DFT results

PBEsol predicts that MnB<sub>2</sub>TiO<sub>6</sub> in #148 has a shear modulus (Hill average) of 75.66 GPa, a Young's modulus (Hill average) of 194.1 GPa, an elastic constant C11 of 325.1 GPa and an elastic constant C12 of 105.4 GPa. EAM (force field) predicts that MgAg<sub>2</sub>Cu in #139 has a shear modulus (Hill average) of 18.75 GPa, a Young's modulus (Hill average) of 52.93 GPa, an elastic constant C11 of 108.5 GPa, an elastic constant C12 of 104.2 GPa, an elastic constant C13 of 88.13 GPa and an elastic constant C33 of 117.0 GPa.